[vdW-DF3-opt2] Sr2WO4 [I4/mmm], +2% biaxial strain in the (100) plane: calculated band gap = 0.00 eV
[DFT (PBEsol)] PtRh3Al [Imm2, orthorhombic]: bulk modulus = 253 GPa